Calculated properties

compound, symmetry, case, method, remark, result, experiment
Sr₂SbSnAs, #2, "Ge_As, 1 in every 6 substituted", r2SCAN+D3(BJ)-ATM, -, calculated width of the largest electronic gap close to E_F 0.210 eV; calculated electronic gap between occupied and empty levels 0.210 eV, -
Mn4GeS8, R-3m, -, PBEsol+DMFT, -, maximum dynamically screened moment of a d shell in the paramagnetic state 4.121 Bohr magnetons; maximum short-time (τ = 0) d-shell moment 4.210 Bohr magnetons, -
ZnMgSSe, #6, "I_Se (site 4 of 4), 1 in every 8 substituted", r2SCAN, -, total spin moment m_s of the cell 0.937 Bohr magnetons; maximum local spin moment 0.159 Bohr magnetons, -
theta-Al2O3, C2/m, -, PBE0@PBE, -, calculated VBM–CBM gap 7.31 eV, band gap = 7.4 eV (θ)
A15 AuV₃, -, "Li_Au, 1 in every 8 substituted", MACE-MPA-0 (machine-learned potential), -, energy of substitution 1.70 eV, -
cesium thallium gallium oxide Cs₃Tl₂GaO₆, #12, -, r2SCAN, -, volume 17.1 Å^3/atom, -
WTiSiGe3, C2, "(100) surface, 6.3 Å film", r2SCAN+SOC, doubtful: it includes the strain energy of another functional's geometry, surface energy γ 1.56 J m-2, -
zirconium copper silicide ZrCuSi, #62, "Zn_Cu, 1 in every 8 substituted", r2SCAN, -, a 6.518 Å; b-axis length 3.924 Å; c-axis lattice parameter 7.280 Å; ⟨d⟩ from the doped site to its 4 NNs 2.488 Å; relative variation of the volume per atom 0.562 %, -
Mg-Ti-Au compound MgTiAu₄, #123, "(110) slab, film 7.2 angstroms in thickness", MS1, doubtful: it includes the strain energy of another functional's geometry, surface energy γ 1.12 J m-2, -
TiHf₂S₂Se₄, #156, "S_Se× (site 1 of 4), 36-atom simulation cell, with respect to the elemental phases", MACE-MPA-0+D3(BJ) (machine-learned potential), -, defect formation energy -0.34 eV, -
B₃N₂P, #21, "P_B× (next to 3 N and 1 P), 24-atom simulation cell, with respect to the elemental phases", r2SCAN, -, defect formation energy 3.88 eV, -
barium silicide BaSi₂, #191, "Au_Si, Au doping level: 12.5%", PBEsol, -, electronic density of states near the Fermi level (within about 0.4 eV) 0.427 states/eV per atom, -
CaMg5Cu2, Immm, "(010) surface, 12.3 Å film", r2SCAN, -, surface energy γ 0.83 J m-2, -
B2 AlRu, #221, "Mo_Ru, 1 in every 16 substituted", optB88-vdW, -, electronic density of states near the Fermi level (within about 0.4 eV) 0.645 states/eV per atom, -
rubidium lithium titanium chloride Rb₂LiTiCl₆, #164, "V_Rb×, 30 atoms per supercell", r2SCAN, -, total spin moment m_s of the cell 2 Bohr magnetons; maximum local spin moment 0.594 Bohr magnetons, -
Mg-Nb-Ru-Al compound MgNbRuAl, #216, "(110) slab, film 8.8 angstroms in thickness", PBEsol, -, surface energy γ 2.01 J m-2, -